Calculated properties

Task: estimate the rev-vdW-DF2//PBE0-D3(BJ) result for the gas-phase reaction Al(MeCp)(CH3)2 → Al(MeCp) + C2H6 (remark: not checked against measurements).
Answer: heat of reaction, ΔH, at 298 K 39.5 kJ/mol

Task: estimate the CCSD(T)//PBE0-D3(BJ) result for the gas-phase reaction SiH3Cl → SiH2 + HCl.
Answer: ΔrH(298 K) 309.2 kJ/mol

Q: What does optB88-vdW//PBE0-D3(BJ) give for the gas-phase reaction AlH2(CH3O) → AlH(CH3O) + H (remark: not checked against measurements)?
A: The heat of reaction, ΔH, at 298 K is 342.8 kJ/mol.

Q: What does PBE0-D3(BJ)//ωB97X-D3(BJ) give for the gas-phase silylation WH2Cp2 + SiH4 → WH2(SiH3)Cp + CpH (remark: not checked against measurements; a ground state's spin is unsure; strong spin-orbit coupling is left out)?
A: The reaction enthalpy ΔH_r (298 K) is 298.4 kJ/mol.

Task: estimate the ωB97M-V//PBE0-D3(BJ) result for the gas-phase reaction SiMeCl3 + H2O → SiMeCl2(OH) + HCl.
Answer: ΔrH(298 K) -16.9 kJ/mol, Gibbs free energy change of the reaction at 298 K and 1 bar -18 kJ/mol, Gibbs free energy change of the reaction at 500 K and 1 bar -20 kJ/mol and Gibbs free energy change of the reaction at 700 K and 1 bar -21 kJ/mol

Q: What does ωB97M-V//PBE0-D3(BJ) give for the gas-phase reaction TiH4 + HF → TiH3F + H2 (remark: not checked against measurements)?
A: The ΔrH(298 K) is -233.6 kJ/mol, the Gibbs free energy change of the reaction at 298 K and 1 bar is -231 kJ/mol, the Gibbs free energy change of the reaction at 500 K and 1 bar is -229 kJ/mol and the Gibbs free energy change of the reaction at 700 K and 1 bar is -228 kJ/mol.

Q: What does CCSD(T)//ωB97X-D3(BJ) give for the gas-phase reaction HfCl4 + Si(CH3)(OSiH3)3 → Hf(CH3)Cl3 + SiCl(OSiH3)3 (second reactant: a molecular model of a methyl; surface modeled: a low-k organosilicate) (remark: not checked against measurements)?
A: The reaction enthalpy ΔH_r (298 K) is 93.7 kJ/mol.

Task: estimate the r2SCAN-D4//ωB97X-D3(BJ) result for the metathesis reaction TaF5 + SiH2I2 → TaF4I + SiH2FI in the gas phase (remark: not checked against measurements).
Answer: reaction enthalpy ΔH_r (298 K) -6.2 kJ/mol

Q: What does r2SCAN-D4//ωB97X-D3(BJ) give for vapor-phase CH3OH addition to MoO2Br2 producing MoO(CH3O)(OH)Br2 (remark: not checked against measurements)?
A: The reaction enthalpy ΔH_r (298 K) is -42.7 kJ/mol.

Q: What does ωB97M-V//PBE0-D3(BJ) give for the gas-phase reaction CH3CH2CCH → CH3CHCCH + H (remark: not checked against measurements)?
A: The heat of reaction, ΔH, at 298 K is 366.8 kJ/mol.

Task: estimate the ωB97M-V//ωB97X-D3(BJ) result for the gas-phase reaction HfCl4 + Si(NH2)4 → Hf(NH2)Cl3 + SiCl(NH2)3 (second reactant: a molecular model of an amino group; surface modeled: silicon nitride) (remark: not checked against measurements; the pair has a much lower bound form, so the molecule may stay on the site instead).
Answer: reaction enthalpy ΔH_r (298 K) 33.0 kJ/mol, ΔG_rxn (100 °C, 1 bar) 9.7 kJ/mol, ΔG_rxn (200 °C, 1 bar) 3.4 kJ/mol, ΔG_rxn (300 °C, 1 bar) -2.8 kJ/mol and ΔG_rxn (400 °C, 1 bar) -9.1 kJ/mol

Task: estimate the ωB97M(2)//PBE0-D3(BJ) result for the gas-phase reaction Zr(NHtBu)4 → Zr(NH2)(NHtBu)3 + Me2C=CH2 (remark: not checked against measurements).
Answer: ΔrH(298 K) 71.2 kJ/mol

Q: What does ωB97M-V//PBE0-D3(BJ) in PySCF give for the gas-phase reaction Se(iPr)2 → SeH(iPr) + propene (remark: not checked against measurements)?
A: The ΔrH(298 K) is 88.3 kJ/mol.

Task: estimate the PBE0-D3(BJ)//ωB97X-D3(BJ) result for the gas-phase insertion NiCl2 + SiH2 → Ni(SiH2Cl)Cl (remark: the same calculation in ωB97M-V missed its lab check on transition metals' reaction enthalpies; a species has a lower, rearranged form; the bond is only partly broken in the product).
Answer: reaction enthalpy ΔH_r (298 K) -226.6 kJ/mol

Task: estimate the ωB97M(2)//PBE0-D3(BJ) result for the gas-phase reaction MoOI2 → MoOI + I (remark: not checked against measurements).
Answer: heat of reaction, ΔH, at 298 K 308.4 kJ/mol

Task: estimate the PBE0-D3(BJ)//ωB97X-D3(BJ) result for the gas-phase oxidative addition CoCp(CO) + HI → CoHCpI(CO) (remark: the same calculation in ωB97M-V missed its lab check on transition metals' reaction enthalpies).
Answer: reaction enthalpy ΔH_r (298 K) -86.8 kJ/mol

Task: estimate the r2SCAN-D4//ωB97X-D3(BJ) result for the oxidative addition reaction Pt(CH3)2 + HI → PtH(CH3)2I in the gas phase (remark: the same calculation in ωB97M-V missed its lab check on transition metals' reaction enthalpies).
Answer: reaction enthalpy ΔH_r (298 K) -139.4 kJ/mol

Task: estimate the PBE0-D3(BJ) result for the gas-phase reaction Hf(NMe2)3(StBu) → Hf(NMe2)3(SH) + Me2C=CH2 (remark: not checked against measurements).
Answer: ΔrH(298 K) 71.7 kJ/mol and ΔS of reaction at T = 298 K and p = 1 bar 199 J/(mol K)

Task: estimate the ωB97M(2)//PBE0-D3(BJ) result for the gas-phase reaction cyclo[C(CH(CH3)2)CH2CH2C(CH3)CHCH] → cyclo[C(CH(CH3)2)CHCH2C(CH2)CHCH] + H2 (remark: not checked against measurements).
Answer: heat of reaction, ΔH, at 298 K 123.7 kJ/mol

Task: estimate the CCSD(T)//PBE0-D3(BJ) result for the gas-phase reaction Si(NEt2)(OMe)3 → Si(NHEt)(OMe)3 + C2H4 (remark: not checked against measurements).
Answer: ΔrH(298 K) 70.8 kJ/mol

Q: What does ωB97M-V//ωB97X-D3(BJ) give for the gas-phase oxidative addition Ni(PF3)3 + H2O → NiH(OH)(PF3)3 (remark: this method missed its lab check on transition metals' reaction enthalpies; a species has a lower, rearranged form)?
A: The reaction enthalpy ΔH_r (298 K) is 71.8 kJ/mol, the ΔG_rxn (100 °C, 1 bar) is 124.7 kJ/mol, the ΔG_rxn (200 °C, 1 bar) is 139.1 kJ/mol, the ΔG_rxn (300 °C, 1 bar) is 153.2 kJ/mol and the ΔG_rxn (400 °C, 1 bar) is 167.2 kJ/mol.

Q: What does r2SCAN-D4//ωB97X-D3(BJ) give for vapor-phase H2 addition to MoO2Br2 producing Mo(OH)2Br2 (remark: not checked against measurements)?
A: The reaction enthalpy ΔH_r (298 K) is 51.2 kJ/mol.

Q: What does PBE0-D3(BJ) give for the gas-phase reaction VI4 + NH3 → VI3(NH2) + HI (remark: not checked against measurements)?
A: The ΔrH(298 K) is 40.3 kJ/mol and the ΔS of reaction at T = 298 K and p = 1 bar is 25 J/(mol K).

Q: What does PW6B95-D3(BJ)//ωB97X-D3(BJ) give for the reaction of MoCl5 with SiH2Cl2 to form Mo(SiHCl2)Cl4 and HCl in the gas phase (remark: not checked against measurements)?
A: The reaction enthalpy ΔH_r (298 K) is 25.0 kJ/mol.

Task: estimate the ωB97M(2)//PBE0-D3(BJ) result for the gas-phase reaction Al(CH3CH(CH3)O)(CH3)2 → Al(CH3CH(CH3)O)(CH3) + CH3 (remark: not checked against measurements).
Answer: heat of reaction, ΔH, at 298 K 350.8 kJ/mol

Q: What does r2SCAN-D4//ωB97X-D3(BJ) give for the oxidative addition reaction Pt(CH3)2(CO) + NH3 → PtH(CH3)2(NH2)(CO) in the gas phase (remark: the same calculation in ωB97M-V missed its lab check on transition metals' reaction enthalpies; a species has a lower, rearranged form)?
A: The reaction enthalpy ΔH_r (298 K) is 31.9 kJ/mol.

Q: What does ωB97M-V//PBE0-D3(BJ) give for the gas-phase reaction SiH3(tBu) → SiH2 + isobutane?
A: The ΔrH(298 K) is 213.4 kJ/mol, the Gibbs free energy change of the reaction at 298 K and 1 bar is 166 kJ/mol, the Gibbs free energy change of the reaction at 500 K and 1 bar is 134 kJ/mol and the Gibbs free energy change of the reaction at 700 K and 1 bar is 104 kJ/mol.

Task: estimate the r2SCAN-D4//PBE0-D3(BJ) result for the gas-phase reaction BiH2(NHtBu) → BiH + tBuNH2 (remark: not checked against measurements; spin-orbit coupling is treated only roughly).
Answer: ΔrH(298 K) -25.6 kJ/mol

Q: What does r2SCAN-D4//PBE0-D3(BJ) give for the gas-phase reaction Al(CH3CH(CH2)CH3)2(Me-amd) → Al(CH3CH(CH2)CH3)(Me-amd) + CH3CH(CH2)CH3 (Me-amd: N,N'-dimethylacetamidinate) (remark: not checked against measurements)?
A: The heat of reaction, ΔH, at 298 K is 309.3 kJ/mol.

Q: What does optB88-vdW//PBE0-D3(BJ) give for the gas-phase reaction PtO → Pt + O (remark: not checked against measurements; spin-orbit coupling is treated only roughly; a ground state's spin is unsure)?
A: The heat of reaction, ΔH, at 298 K is 436.6 kJ/mol.

Q: What does PBE0-D3(BJ) give for the gas-phase reaction AlH2(MeCp) → AlH2 + MeCp (remark: not checked against measurements)?
A: The heat of reaction, ΔH, at 298 K is 327.4 kJ/mol and the molar reaction entropy at 298 K, 1 bar is 178 J/(mol K).

Q: What does ωB97M-V//PBE0-D3(BJ) give for the gas-phase reaction Ge(OEt)4 + HF → GeF(OEt)3 + EtOH (remark: not checked against measurements)?
A: The ΔrH(298 K) is -20.6 kJ/mol, the Gibbs free energy change of the reaction at 298 K and 1 bar is -36 kJ/mol, the Gibbs free energy change of the reaction at 500 K and 1 bar is -47 kJ/mol and the Gibbs free energy change of the reaction at 700 K and 1 bar is -59 kJ/mol.